First-principles data

| formula | space group | system | theory | remark | result |
|---|---|---|---|---|---|
| bare a-HfO$_{2}$ | - | ligand transfer O* + BF3 → O-BF2* + F*, which hands F to a top Hf atom (originally bonded to 5 O), 1.19 nm² cell | r2SCAN+rVV10 | not checked against measurements; no saddle was found; one patch of a glass that a learned potential made; the barrier from the intact adsorbed state is unknown | activation barrier from the start of the path 0.00 eV |
| La,H-codoped polar orthorhombic Hf$_{0.5}$Zr$_{0.5}$O$_{2}$ (Pca2₁) with La on 3.12% of cation sites and H on 1.56% of anion sites | - | stress-free, one quasi-random Zr16Hf15LaO63H cell, uniform polarization reversal with oxygen crossing the cation planes, through Pbcm | DFT (PBEsol) | not checked against measurements | barrier height for polarization switching 147.5 meV per formula unit; total energy change on polarization reversal with the dopant configuration frozen 0.8 meV per formula unit; ½ΔP on switching, c-axis component 66.5 μC cm⁻² |
| (101) face of alpha-cristobalite SiO$_{2}$ carrying 4.9 hydroxyls per square nanometre as single silanols | - | Zr atom (in C12H29O4Zr; bonded to 4 O, and to 2 O of the surface) of reacted Zr(OiPr)4 (turned into C12H29O4Zr (with H from the slab, on O)), coverage 0.61 per nm² | r2SCAN ΔSCF on r2SCAN+rVV10 geometries | not checked against measurements; other products may be lower; less sure for a transition metal in a compound | core-level Zr 3d5/2 binding-energy shift (relative to Zr bonded to 4 O in gaseous Zr(OiPr)4) 0.07 eV; initial-state part of the Zr 3d5/2 shift (relative to Zr bonded to 4 O in gaseous Zr(OiPr)4) 0.71 eV; final-state (screening) part of the Zr 3d5/2 shift (relative to Zr bonded to 4 O in gaseous Zr(OiPr)4) -0.64 eV |
| 2H-WS$_{2}$ (space group P63/mmc) doped with 2.3×10²¹ cm⁻³ fluorine occupying 6.25% of the sulfur sites | - | bulk layered crystal, periodic array of neutral dopants, at the undoped r2SCAN+rVV10 lattice, site symmetry m, no spin-orbit coupling | r2SCAN on r2SCAN+rVV10 geometries | not checked against measurements; another form is close in energy, and other methods may prefer it | ΔE on doping (lowest sublevel of the split CB edge, majority spin) -0.163 eV; spectral weight of the lowest CBM-derived majority-spin level 32 %; 2nd-lowest majority-spin CBM sublevel shift (doped minus undoped) -0.005 eV; second-lowest split CB-edge level spectral weight, majority spin 17 %; majority-spin ΔE$_{CB}$ of the third-lowest split conduction band edge level on doping 0.145 eV; majority-spin spectral weight of the third-lowest level of the split bottom of the conduction band 16 % |
| bare ruthenium (0001) substrate | - | band of the C-C stretch of CH bonded to two C and Ru (mixed with the C-C stretch of CH bonded to two C; the lower in wavenumber of 2 such; one mode per cell) at the reacting site before the step C5H5* + H* → CpH (earlier: CpH dissociates at a bond to H), 1.0 nm² cell | rev-vdW-DF2 | such values missed their lab check in r2SCAN+rVV10 | harmonic frequency 989 cm^-1 |
| 2H-aluminum nitride | - | Sc–Mg complex (Sc$_{Al}$–Mg$_{Al}$), charge -1 | r2SCAN meta-GGA | - | Al Bader charge (one atom, 3.7 Å from the defect center) 2.39 e; Al Bader charge (one atom, 4.1 Å from the defect center) 2.40 e; N Bader charge (one atom, 4.3 Å from the defect center) -2.41 e; mean Bader charge on 2 Al atoms at 4.4 Å from the defect centre 2.40 e |
| amorphous multicomponent oxide with In, Ga and Zn cations in a mole ratio of 1:3:6 | - | O atom (of a hydroxyl; neighbours Zn at 1.94 Å (which has 4 O), Zn at 1.99 Å (5 O), Zn at 2.07 Å (5 O); H at 0.991 Å; 0.99 Å from the defect) at interstitial H (charge +1; as a hydroxyl; nearest metals Zn at 2.3 Å, Zn at 2.4 Å, Zn at 2.5 Å, Ga at 2.8 Å and Zn at 2.8 Å), 1 eV broadening, energy scale calibrated to ZnO's measured peak | r2SCAN with a full core hole | such values missed their lab check; a learned potential made the glass | O K-edge absorption onset at a cross section of 0.25 Mb 534.04 eV; absorption-weighted mean photon energy ⟨E⟩ at the O K edge from 528 to 548 eV 539.78 eV; X-ray absorption peak energy E$_{p}$ (O K edge, 1st of 2 peaks) 537.1 eV; E$_{peak}$ (O K-edge XAS, 2nd of 2 peaks) 539.3 eV |
| Pca2₁ HfO$_{2}$ with 6.25% Y on cation sites, compensated by vacancies on 1.56% of O sites | - | (111) film at -1% biaxial strain, one quasi-random Hf30Y2O63 cell | r2SCAN+rVV10 | - | mean Hf charge state from Bader partitioning, positive for electron loss 2.73 e |
| adsorbate-free (100) surface of Si$_{0.5}$Ge$_{0.5}$ with p(2×2)-ordered tilted dimers | - | Si atom (bonded to 3 C and N) of intact adsorbed SiMe3(NMe2), coverage 0.82 per nm² | HSE06 ΔSCF on r2SCAN+rVV10 geometries | its lab check passed, but had no case like this; one random arrangement of the alloy | Si 2p3/2 binding energy (referenced to the vacuum level of the adsorbate-free surface, calibrated to one measured line) 106.60 eV; silicon 2p3/2 core-electron binding energy shift (ΔCEBE) from the same level in the substrate 2.37 eV |
| α-AlF3(01-12) at its fivefold site | - | ligand transfer F* + NbCl5 → Cl* + NbFCl4, which hands Cl to a top Al atom (originally bonded to 5 F), 1.92 nm² cell | RPBE//r2SCAN+rVV10 | r2SCAN+rVV10 missed its lab check on barriers; no saddle was found; the ligand ends on another atom | activation energy E$_{a}$, referenced to the adsorbed state 0.39 eV |
| ordered Mg$_{0.5}$Zn$_{0.5}$Se | No. 115 | substitutional Sb impurity at the Zn site, an ordered alloy | HSE06 hybrid DFT | - | free-to-bound emission linewidth at 300 K (hole capture in charge state 0) 0.47 eV |
| HfZrO4 | Pc | La on Hf's site next to Sc on Hf's site, polar orthorhombic phase, Hf and Zr in alternate (001) planes, charge -1, spin 1/2, about C1 symmetry, nucleus: Sc with 7 O at 2.06 to 2.31 Å, part of the defect, 2.1 Å from the atom with the most spin | PBEsol on HSE06 geometries | transition-metal guests' couplings missed their lab check; this charge is never the stable one | ⁴⁵Sc isotropic hfc constant -11.9 MHz; axial anisotropic part b of the scandium-45 hyperfine tensor (A∥ = a + 2b) 1.07 MHz |
| amorphous multicomponent oxide with In, Ga and Zn cations in a mole ratio of 3:1:1 | - | O atom (of a hydroxyl; neighbours Ga at 2.07 Å (which has 5 O), Ga at 2.23 Å (6 O), In at 2.26 Å (6 O); H at 0.984 Å; 0.98 Å from the defect) at interstitial H (charge -1; as a hydroxyl; nearest metals Ga at 2.5 Å, In at 2.7 Å, Ga at 2.7 Å, In at 2.9 Å and Ga at 3.1 Å) | LAK ΔSCF on r2SCAN geometries | a learned potential made the glass; it may ionize in a larger cell; metals trap two of the electrons, and in HSE06 such forms are almost never as stable as charge +1; includes a lasting rearrangement of the glass; without the cell's charged background, about 0.2 eV higher per unit of positive charge | O 1s core-level binding energy shift relative to the O average in the defect-free film 1.42 eV |
| wurtzite gallium nitride | No. 186 | N–Fe complex (N$_{i}$–Fe$_{Ga}$), net spin 3 μB at charge +1 and 4 μB at charge 0, in a metastable form at charge +1 | HSE06 hybrid DFT | may be a broken-symmetry spin state | donor level (+/0) above E$_{v}$ 1.56 eV; donor level (+/0) below E$_{c}$ 1.65 eV |
| ALD surface step Ir(CH$_{2}$CHCH$_{2}$)$_{3}$* + O* → Ir(CH$_{2}$CHCH$_{2}$)$_{2}$(CH$_{2}$CHCH)* + OH* on Ir(211) with 7.7 nm⁻² of preadsorbed O | - | 1.82 nm² cell | rev-vdW-DF2 | a lower path, on which other bonds change too, may exist | d$_{TS}$(C-H), breaking bond 1.35 Å; H-O bond length in the transition state (forming bond) 1.29 Å; imaginary frequency of the transition state (magnitude, rigid slab) 1503 cm^-1; transition-state net Bader charge of the adsorbate -0.39 e; zero-point vibrational energy correction to the forward reaction barrier -0.17 eV |
| bare Cu(111) slab | - | As atom (bonded to 3 C, and to Cu of the surface) of intact adsorbed AsMe3, coverage 1.14 per nm² | r2SCAN ΔSCF on r2SCAN+rVV10 geometries | not checked against measurements | core-level As 3d5/2 binding-energy shift (relative to As bonded to 3 C in gaseous AsMe3, after adding the adsorbate-free surface's work function) -0.37 eV; initial-state part of the As 3d5/2 shift (relative to As bonded to 3 C in gaseous AsMe3, after adding the adsorbate-free surface's work function) 2.22 eV; final-state (screening) part of the As 3d5/2 shift (relative to As bonded to 3 C in gaseous AsMe3, after adding the adsorbate-free surface's work function) -2.59 eV |